First-principles data

Compound, Space group, System, Method, Remark, Result
tetragonal ordered Mg0.5Zn0.5Se, "P-4m2, tetragonal", "Ag dopant on a Mg site (Ag_Mg), an ordered alloy", HSE06, -, "nearest-neighbour distance d_NN of Ag (neighbour: Se), charge +1 2.57 Å; off-center displacement of Ag (charge state +1) 0.01 Å; nearest-neighbour distance d_NN of Ag (neighbour: Se), charge -1 2.60 Å; off-center displacement of Ag (charge state -1) 0.01 Å"
2H-MoSe2, "P63/mmc, hexagonal", Ag interstitial (Ag_i), DD-RSH-CAM, this charge state isn't settled, "nearest-neighbour distance d_NN of Ag (neighbour: Se), charge -1 2.63 Å"